Computed values

Ba2ZnAs2 in C2/c, #15 by DFT (PBEsol) -> lattice parameter a 9.423 angstrom, b lattice parameter 13.35 angstrom, lattice parameter c 6.502 angstrom
SrFeCoSi2, (100) thin film, thickness ≈ 12 Å, Ca substituted for the outermost Sr by r2SCAN meta-GGA (remark: doubtful) -> work function Φ 4.32 eV